Calculated properties

With PET-MAD-S 1.6 (machine-learned potential), we obtain for Sn2Si3C3 (space group Pm) (+1% equibiaxial strain in (100), other strain components zero) (remark: doubtful: a control may not isolate what it is meant to, or may not be quite as described) a ⟨σ∥⟩ (tension positive) of 1.517 GPa.
Calculations on Ga5P4Sb (space group Imm2) (+0.5% biaxial strain in the (100) plane) with mBEEF yield a ⟨σ∥⟩ (tension positive) of 0.878 GPa.